Computed values

[HSE06] InGeS3, nanosheet: electron affinity = 4.50 eV